{"formula": "Ir3B2", "sg": "Fdd2, No. 43", "xc": "HSE06", "density of states within about 0.2 eV of the Fermi energy [states/eV per atom]": 0.339}
{"formula": "lead(II) zirconate (PbZrO3)", "sg": "P21/c, No. 14", "case": "(010)-oriented surface, t_film = 11.1 Å", "xc": "r2SCAN", "calculated minimum direct band gap [eV]": 3.325}
{"formula": "RuCoAl", "sg": "Cmcm", "case": "(001) surface, 4.2 Å film", "xc": "LDA", "remark": "doubtful: it includes the strain energy of another functional's geometry", "surface energy [J/m^2]": 2.4}
{"formula": "Ti3RhZn2", "sg": "P4mm", "xc": "SevenNet-0 (machine-learned potential)", "remark": "without LO-TO splitting", "top zone-centre optical mode [cm⁻¹]": 255}
{"formula": "Ta5Rh", "sg": "Cmmm", "xc": "PBEsol", "compression modulus [GPa]": 226}
{"formula": "Sr2PdIn2", "case": "(001) surface slab, around 11 Å in thickness, indices relative to the ordered structure's axes, outermost In exchanged for Ga", "xc": "TASK", "electron work function [eV]": 2.3}
{"formula": "Cd5Hg3Te8", "sg": "P-4, No. 81", "case": "neutral Cd vacancy (site 1 of 4), 32-atom supercell, elemental reference states", "xc": "PET-MAD-S 1.6+D3(BJ) (machine-learned potential)", "ΔE_f [eV]": 2.2}
{"formula": "titanite-type CaAlSiO4F", "xc": "HSE06", "reciprocal of the direction-averaged inverse hole effective mass [m_0]": 2.801, "Hill shear modulus [GPa]": 83.20, "Hill Young's modulus E_H [GPa]": 207.5, "ν (Hill average)": 0.247, "longitudinal sound speed in the polycrystalline material [km/s]": 8.511, "polycrystalline shear wave velocity [km/s]": 4.933}
{"formula": "Ag8Sb", "sg": "I4/mmm", "case": "(110) surface, 12.3 Å film", "xc": "r2SCAN+SOC", "remark": "doubtful: it includes the strain energy of another functional's geometry", "surface energy [J/m^2]": 1.1}
{"formula": "CoCu3 (11-20) surface", "sg": "P-6m2, No. 187", "case": "t_film = 5.0 Å", "xc": "r2SCAN", "electron work function [eV]": 4.4}
{"formula": "Ti2CrGa2", "sg": "P4/mbm", "xc": "TPSS", "remark": "doubtful: it includes the strain energy of another functional's geometry", "enthalpy of formation [eV atom⁻¹]": -0.3}
{"formula": "Ti3VZnAlC2", "sg": "Cm, No. 8", "xc": "r2SCAN", "mean interatomic distance between vanadium and its 3 nearest neighbouring atoms [Å]": 2.017, "mean interatomic distance between titanium and its 3 nearest neighbouring atoms [Å]": 2.098}
{"formula": "BaEu3H4Cl4", "sg": "I4mm, No. 107", "xc": "PBEsol", "Hill shear modulus [GPa]": 25.20, "Hill Young's modulus E_H [GPa]": 63.42, "highest Gamma-point phonon wavenumber of the calculated cell [cm⁻¹]": 953.0, "maximum atom-resolved spin moment [Bohr magnetons]": 6.739, "energy of mixing ΔE_mix (reference states: EuHCl and BaHCl, both in space group P4/nmm) [meV atom⁻¹]": 22.45, "ν (Hill average)": 0.259}
{"formula": "yttrium orthoscandate (YScO3)", "sg": "Pnma, No. 62", "xc": "DSH", "calculated largest energy gap near the Fermi level [eV]": 7.805, "calculated energy gap between occupied and unoccupied states [eV]": 7.805, "measured": "YScO3 (amorphous): band gap 6.0 eV (film)"}
{"formula": "L21 ScCu2Ga (110) surface", "case": "t_film = 8.6 Å", "xc": "WC", "remark": "doubtful: it includes the strain energy of another functional's geometry", "surface energy [J/m^2]": 1.8}
{"formula": "Y4Ge2N", "sg": "I4/mmm, No. 139", "xc": "HSE06", "density of states within about 0.4 eV of the Fermi energy [states/eV per atom]": 0.543}
{"formula": "SrCu", "sg": "Pnma, No. 62", "case": "neutral Cu vacancy (site 1 of 2), 32-atom simulation cell", "xc": "r2SCAN", "density of states within about 0.4 eV of the Fermi energy [states/eV per atom]": 0.554}
{"formula": "CaGd2O4", "sg": "Fd-3m, No. 227", "xc": "HLE17", "maximum atom-resolved spin moment [Bohr magnetons]": 6.641}
{"formula": "Cs2Pt3Te4 (110) surface", "sg": "Fmmm, No. 69", "case": "t_film = 9.0 Å", "xc": "PET-OMAD-S+D3(BJ) (machine-learned potential)", "surface energy [J/m^2]": 1.0}
{"formula": "ScTiIrNi", "sg": "F-43m, No. 216", "case": "neutral Sc vacancy, 32-atom simulation cell", "xc": "r2SCAN+rVV10", "density of states within about 0.4 eV of the Fermi energy [states/eV per atom]": 0.767}
{"formula": "YAu2Ga2 (100) surface", "sg": "P4/nmm, No. 129", "case": "t_film = 8.5 Å", "xc": "PET-MAD-S 1.6 (machine-learned potential)", "remark": "doubtful: the cells may differ in a second way, such as a distortion that only some of them made, so their differences needn't come from the stated change", "surface energy [J/m^2]": 1.2}
{"formula": "Y2PdAuAl4 (010) surface", "sg": "Amm2, No. 38", "case": "t_film = 8.7 Å", "xc": "WC", "remark": "doubtful: it includes the strain energy of another functional's geometry", "surface energy [J/m^2]": 1.6}
{"formula": "La4PSe2S", "sg": "I4/mmm, No. 139", "xc": "SevenNet-l3i5 (machine-learned potential)", "cell volume per atom [A^3/atom]": 28}
{"formula": "V4AlSe8", "sg": "F-43m", "xc": "PET-OMat-S (machine-learned potential)", "wavenumber of the lowest-lying optical phonon at the Brillouin zone centre (negative if imaginary) [cm⁻¹]": 89.98}